DFT results

1. amorphous InGaZnO4, O atom (neighbours Ga at 1.93 Å (which has 6 O), Zn at 1.94 Å (5 O), In at 2.07 Å (5 O)), defect-free, quenched sample 5: HSE06 ΔSCF on r2SCAN geometries (remark: not checked against measurements; a learned potential made the glass) core-level O 1s binding-energy shift (relative to its element's mean in the defect-free film) -0.74 eV